Computed values

crystal	space group	system	method	result	lab value
(11-20) RhCo surface	P-6m2	film 7.9 angstroms in thickness	GGA-PBEsol	work function 4.53 eV	-
MgCuO3	R-3	(0001) surface, 4.6 Å film	GGA-PBE	work function 4.44 eV	-
A-La2O3	-	-	GGA-PBE	calculated widest gap near the Fermi level 3.839 eV; calculated gap between filled and empty levels 3.839 eV	band gap 6.0 eV (approximate)
Li2MnF6	P42/mnm	point defect V_{F}^0 (site 1 of 2), 36-site supercell, all Δμ = 0 relative to the elemental phases	GGA-PBEsol	defect formation energy 3.07 eV	-
marcasite FeTe2	-	point defect Li_{i}^0, 24-atom host supercell	GGA-PBEsol	density of states within about 0.4 eV of the Fermi level 0.530 states/eV per atom	-
C15 CaPt2	Fd-3m	point defect Cu_{Pt}, 1 out of 16	AM05	density of states within about 0.4 eV of the Fermi level 0.578 states/eV per atom	-
CuAu-ordered In0.5Ga0.5Sb	-	point defect Ga_{Sb}^0, 32-site supercell, all Δμ = 0 relative to the elemental phases	PET-OMat-S (machine-learned potential)	defect formation energy 0.95 eV	-
Ca2Ti2MnO8	C2/m	(110) surface, 10.4 Å film	GGA-PBEsol	net moment 0.23 μB/atom	-